Simulation summary

DFT (PBEsol) gives NiWAs2 in P63/mmc (remark: without LO-TO splitting) a highest optical phonon frequency at Γ of 269 cm⁻¹.
hybrid DFT (HSE06) gives MoSi2 in P6422 (on the lattice of TaSi2) a computed direct gap Eg,dir of 0.891 eV and a median energy of optical excitations of 3.220 eV.
EAM (force field) predicts that Co3AgAl4 in Im-3m has a mean atomic volume of 14 Å^3/atom.
hybrid DFT (HSE06) predicts that Cd4MnSe4Te in I-4 has an elastic modulus C44 of 22.52 GPa, a max. atomic spin moment ms of 4.567 μB, a νH of 0.351, an aggregate compressional wave velocity VP of 3.598 km/s, a vt (polycrystal) of 1.726 km/s and a Debye characteristic temperature from elastic data of 187.0 K.
DFT (LDA) gives WMg6 in Fm-3m a mean atomic volume of 21 Å^3/atom.
DFT (r2SCAN) predicts that Zn5CdGeO8 in Immm (on the lattice of Zn5CdSnO8) has a computed direct gap Eg,dir of 1.072 eV.
DFT (r2SCAN) predicts that Sn2Ge5Se7 in R-3m has a mean atomic volume of 24 Å^3/atom.
DFT (r2SCAN) predicts that Sr4Zr4O11 in Amm2 has a formation energy per atom of -3.5 eV/atom.
rev-vdW-DF2 gives ordered Ga0.875Al0.125Te0.25Se0.75 in P3m1 (-1% uniaxial strain along [1-100]) a mean atomic volume of 26 Å^3/atom.
DFT (PBEsol) predicts that Fe8Al3 in R-3m (no spin) has a mean atomic volume of 11 Å^3/atom.
rev-vdW-DF2 predicts that H4CrO2I2 in Pmna (at 2.5 GPa) has a mean atomic volume of 15 Å^3/atom.
r2SCAN+rVV10 gives CrCu3 in I4/mmm a DOS near EF (about ±0.4 eV) of 0.275 states/eV per atom and a max. atomic spin moment ms of 3.453 μB.
Stillinger-Weber (force field) predicts that CdZn7S5Se3 in P3m1 has an elastic modulus C44 of 33.53 GPa, a νH of 0.311, an aggregate compressional wave velocity VP of 5.206 km/s, a vt (polycrystal) of 2.725 km/s and a Debye characteristic temperature from elastic data of 325.9 K.
hybrid DFT (HSE06) gives Cu2SnS2Se in Cmc21 a CBM effective mass of 0.10 m0.
hybrid DFT (HSE06) gives Y2Mo2O7 pyrochlore (+1% biaxial strain in the (001) plane) a max. atomic spin moment ms of 1.804 μB.
DFT (r2SCAN) predicts that PbGeSi in P-3m1 (on the lattice of SnGeSi) has a DOS near EF (about ±0.2 eV) of 0.350 states/eV per atom.